Simulation summary

Compound & Space group & System & Method & Result \\
\hline
rhombohedral ZrSi₃C₂Ge₂ & R3m & at 12 GPa & PBEsol & volume 13.6 Å³/atom \\
rhombohedral Sn₆PAs₃ & R3̄m & - & PBE & formation energy 0.17 eV/atom \\